{"compound": "BaPb(AsO4)2", "space_group": "P321, #150", "method": "r2SCAN", "volume [Å³/atom]": 15}